Calculated properties

Within HSE06-D3(BJ) on r²SCAN+rVV10 geometries, one H2S molecule on free-standing graphene with a six-atom hole (one ring) whose 6 rim atoms each carry one H (remark: r2SCAN+rVV10 missed its lab check on the few such cases measured; partly strain, at r2SCAN+rVV10's lattice constant) is found to have an E_TS − E_sheet − E_gas for permeation of 2.95 eV and a diffusion barrier through the sheet, starting from the physisorption site of 3.28 eV. Within rev-vdW-DF2 on r²SCAN+rVV10 geometries, one HF molecule on free-standing monolayer h-BN with a triangular nine-atom hole (six B and three N) whose 9 rim atoms each carry one H (remark: r2SCAN+rVV10 missed its lab check on the few such cases measured; a lower path may be missing; partly strain, at r2SCAN+rVV10's lattice constant; only a gas that has settled in a well meets a barrier) is found to have an E_TS − E_sheet − E_gas for permeation of -0.143 eV.